First-principles data

| formula | space group | system | functional | remark | result |
|---|---|---|---|---|---|
| AbA BaB AbA BaB AbA stacking polytype of 5-layer WS2 | - | stacking notation starts at the bottom, capitals mark anions | optB86b-vdW | not checked against measurements | separation of the closest atomic planes of layers 1 and 2 (numbered bottom to top) 3.076 Å; separation of the closest atomic planes of layers 2 and 3 (numbered bottom to top) 3.075 Å; separation of the closest atomic planes of layers 3 and 4 (numbered bottom to top) 3.075 Å; separation of the closest atomic planes of layers 4 and 5 (numbered bottom to top) 3.076 Å |
| wurtzite Al0.75Sc0.25N in which Zn replaces 2.08% of the cations and O replaces 2.08% of the anions | - | no applied stress, one SQS realization with cell contents Al35Sc12ZnN47O, uniformly poled (one domain) | r2SCAN+rVV10 | - | clamped-ion piezoelectric constant e33 -0.50 C/m2; piezoelectric tensor component e33, internal-displacement contribution 2.75 C/m2; clamped-ion elastic stiffness constant c33 389 GPa |
| amorphous In-Ga-Zn oxide (In:Ga:Zn = 2:1:2) | - | O atom (neighbours In at 2.09 Å (which has 5 O), In at 2.15 Å (6 O), In at 2.24 Å (6 O)), defect-free, quenched sample 3, 1 eV broadening, energy scale calibrated to ZnO's measured peak | r2SCAN with a full core hole | such values missed their lab check; a learned potential made the glass | oxygen K-edge XAS onset (0.25 Mb cross-section threshold) 531.11 eV; O K-edge absorption centroid position in the 528–548 eV window 537.92 eV; energy position of peak 1 of 2 in the O K-edge X-ray absorption near-edge structure 533.3 eV; O K-edge XAS peak position (peak 2 of 2) 536.9 eV |
| gas-phase dissociative electron attachment e⁻ + Ge(OH)(hfac) → Ge(OH) + hfac⁻ | - | hfac: hexafluoroacetylacetonato | ωB97M-V//ωB97X-D3(BJ) | not checked against measurements | thermodynamic threshold energy at 0 K 0.20 eV |
| AlI4 adsorbed on Al-terminated θ-CuAl2(001) | - | - | r2SCAN+rVV10//rev-vdW-DF2 | the same calculation in rev-vdW-DF2 missed its lab check; an adsorbate has partly split; some starts fell apart, so it may be short-lived | energy of formation from Al(s), HI(g) and H2(g) -6.54 eV |
| reaction cyclo[CH(CH(CH3)2)CH2CH2CH(CH3)CH2CH2]* → cyclo[C(CH(CH3)2)CH2CH2CH(CH3)CH2CH2]* + H* on Ru(10-11) | - | - | RPBE//rev-vdW-DF2 | not checked against measurements | ΔE_rxn (species adsorbed separately) 0.40 eV |
| 0°-aligned InSe bilayer with one layer shifting laterally from AbbA BccB to AbbA CaaC registry | - | 2 GPa pressure applied perpendicular to the layers, first letter is the lowest site, anion sites in capitals | rev-vdW-DF2 | not checked against measurements; sensitive to the choice of valence shells | sliding activation barrier Ea 43.86 meV per unit cell; barrier height per unit area along the sliding path 3.111 meV Å⁻²; maximum interfacial shear stress between the sliding layers 671 MPa |
| InGaZnO4 | P2/m | W on In's site next to a vacancy of In, Ga and Zn ordered in rows, charge +1, spin 1/2, on the In site with 6 O at a mean 2.19 Å and the In site with 6 O at a mean 2.19 Å, about C1 symmetry, nucleus: In with 6 O at 2.13 to 2.24 Å, 5.06 Å from the atom with the most spin | DD-PBE0 on HSE06 geometries | - | ¹¹⁵In nuclear quadrupole coupling constant 161 MHz; spin density integrated over the atom's Voronoi cell 0.000 electrons |
| gas-phase reaction Ru(TMM)(CO)2 + NH3 → RuH(NH2)(TMM)(CO)2 | - | tmm: trimethylenemethane | transition-state theory with Eckart tunneling on PW6B95-D3(BJ)//ωB97X-D3(BJ) | the same calculation in ωB97M-V missed its lab check on rates; may be far slower at low pressure; the pair may be trapped as a complex | log10 of the high-pressure-limit rate constant (cm³ molecule⁻¹ s⁻¹) at 100 °C -28.6; log10 of the high-pressure-limit rate constant (cm³ molecule⁻¹ s⁻¹) at 200 °C -25.4; log10 of the high-pressure-limit rate constant (cm³ molecule⁻¹ s⁻¹) at 300 °C -23.3; log10 of the high-pressure-limit rate constant (cm³ molecule⁻¹ s⁻¹) at 400 °C -21.7 |
| Al on N's site in a stack of monoclinic ZrO2(010) between TiN(001) electrodes with 5.5 more O per nm² | - | 2.0 Å from the electrode's outer plane at interface 1, at a site bonded to 5 Ti, 9.2×10¹³ per cm² | DFT-PBEsol | one site in one model; the defect moves or rebonds away from this site; includes another atom's leaving its site; only its sign was checked against measurements | change in electron barrier height, ΔΦB,n (positive = higher EWF) -0.33 eV |
| free pair of neutral hydrogen and silicon atoms | - | lowest state identified, spin-unrestricted SCF | scalar-relativistic r2SCAN | - | ⟨S^2⟩ at 0.25 Å separation 3.75; ⟨S^2⟩ at 0.3 Å separation 3.75; ⟨S^2⟩ at 0.35 Å separation 3.75; ⟨S^2⟩ at 0.4 Å separation 3.75; ⟨S^2⟩ at 0.45 Å separation 3.75; ⟨S^2⟩ at 0.5 Å separation 3.75 |
| *Al(CH3)3I → *Al(CH3)3 + *I on the Al/Sc-terminated Al3Sc(111) facet | - | - | harmonic transition-state theory on optB88-vdW//rev-vdW-DF2 | the same calculation in rev-vdW-DF2 missed its lab check on barriers | log10 of the reverse rate coefficient in s⁻¹ per surface site at 300 °C, for unit coverages of the reacting species 8.9 |